compound	space group	functional	calculated band gap [eV]
HgZnSe2	I-42d	HSE06	1.00
GePd2Ra	Pmmn, No. 59	r2SCAN	0.00
AsMgTl	R-3m, No. 166	r²SCAN+rVV10	0.00
CdNaO6Sb3	P3, No. 143	GW (G₀W₀@r²SCAN)	3.19
HfMnP2	P-3m1	r2SCAN	0.00
CaCuFTe	P4/nmm, No. 129	an optimally tuned hybrid with spin-orbit coupling	2.99
Rb2O2	Immm	r²SCAN+rVV10	2.19
scandium oxybromide	P4/nmm, No. 129	HSE06	4.87